First-principles data

According to PBE0, InAl3As3P [Amm2] has a calculated band gap of 2.51 eV.